Within PBEsol, lithium metaborate in Pna2$_1$ (window: 770 1250) is found to have an I$_{IR}$ of the most intense line in the range 770–1250 cm⁻¹ of 695 km/mol per formula unit, a ΣI_IR/V (770–1250 cm⁻¹) of 82.07 km/mol per Å³, a fraction of the full-spectrum IR intensity in the strongest line between 770 and 1250 cm⁻¹ of 21 % and a frequency of the highest optical mode at q = 0 neglecting LO–TO splitting of 1108 cm-1.